Calculated properties

DFT-PBEsol predicts that BaSr2Pd6Sn3 in C2/m, #12 has a mass per unit volume of 7.554 g cm⁻³, a ⟨dNN⟩ of 2.790 Å, a unit-cell edge length a of 7.936 Å, a b lattice parameter of 13.78 Å, a c-axis lattice parameter of 5.883 Å and an angle β between the conventional lattice vectors a and c of 116.7 °.